1. AlBAs2 [P3m1]: HSE06@PBE (remark: doubtful: the step to a band edge, which was taken from another method's bands, may not hold here) computed smallest direct gap 0.996 eV